Simulation summary

[DFT-r2SCAN] CaLiSbS (space group P4/nmm): formation energy = -1.31 eV/atom
[DFT-r2SCAN] RhLaS3 (space group Pnma): B_0 = 100 GPa